compound & system & theory & remark & C_Q(⁷¹Ga) [MHz] \\
\hline
amorphous InGaZnO$_4$ (a-InGaZnO$_4$) & Ga atom (bonded to 4 O; 3.30 Å from the defect) at an O vacancy (charge +2; the missing O was bonded to 2 In and 2 Zn; nearest metals Zn at 2.0 Å, In at 2.2 Å, In at 2.5 Å, Zn at 2.6 Å and Ga at 3.1 Å) & HSE06 on r2SCAN geometries & such values missed their lab check; a learned potential made the glass; includes a lasting rearrangement of the glass & -14.8 \\